With rMS-RPBEl, we obtain for CaCuAs (P4/nmm) an atomic volume of 20 A^3/atom.
Calculations on Fe2NiZnP (P4/mmm) with DFT (r2SCAN) (remark: not the ground state) yield a net magnetization of 1.0 μB per atom.
Calculations on CoNi2Al (P4/mmm) (on the lattice of CoNi2Ga) with MS-B86bl yield a net magnetization of 0.5 μB per atom.
Calculations on K4HgP2 (R-3m) ((11-20) biaxial strain, ε = +1%) with GLLB-SC (remark: doubtful) yield a hole effective mass (harmonic mean over directions) of 3.172 m₀.
With DFT (r2SCAN), we obtain for PbCdSe2 (P63mc) (uniaxial [11-20] strain of -4.5%) a hole effective mass (harmonic mean over directions) of 0.344 m₀, a ΔE vs. the undeformed cell of 6.999 meV/atom and a uniaxial tensile stress (negative in compression) of -1.629 GPa.
Calculations on FePd7 (Fm-3m) with SevenNet-0 (machine-learned potential) yield a min. optical phonon freq. at Γ (imag. as negative) of 23.97 cm-1.
With DFT-PBEsol, we obtain for Ba2Sc3GaO8 (P3) a min. optical phonon freq. at Γ (imag. as negative) of -112.4 cm-1.
Calculations on FeCo5Ga2 (I4/mmm) with DFT-PBEsol yield a heat of formation of -0.1 eV/atom.
Calculations on VCo2Ge (Fm-3m) with PET-OMat-S (machine-learned potential) yield an atomic volume of 12 A^3/atom.
With DFT-PBEsol, we obtain for Ca2VO4 (I4/mmm) a DOS near E_F (about ±0.2 eV) of 0.309 states/eV per atom, an electron spin polarization in an energy window around E_F of 81.30 % and a largest local magnetic moment (spin contribution) of 0.567 μB.
With DFT-PBEsol, we obtain for Co2Cu5Ni5 (C2/m) ((001) biaxial strain, ε = +1.5%) a net magnetization of 0.5 μB per atom.
Calculations on Ca2TaZrO6 (R3) with MACE-MPA-0 (machine-learned potential) yield a compression modulus of 136 GPa.